Computed values

Calculations on Mo1 O3 Pb1 (space group Pm3̄m) (P = 20 GPa) with optB88-vdW yield a density of states within about 0.2 eV of the Fermi level of 0.377 states/eV per atom.
With rev-vdW-DF2, we obtain for Ag1 In1 Sn2 (space group P3̄m1) a density of states within about 0.2 eV of the Fermi level of 0.396 states/eV per atom and a mean Fermi velocity of 8.947 10⁵ m/s.
With PBEsol, we obtain for Ni1 W1 (space group Pmm2) ((001) biaxial strain, ε = -1%) a density of states within about 0.2 eV of the Fermi level of 0.900 states/eV per atom, an energy relative to the unstrained cell of 3.479 meV/atom and a mean in-plane stress, positive in tension of -4.053 GPa.
Calculations on Li2BC2 (space group I4/mmm) (on the lattice of Ga2BC2) with PBEsol yield a density of states within about 0.2 eV of the Fermi level of 0.559 states/eV per atom.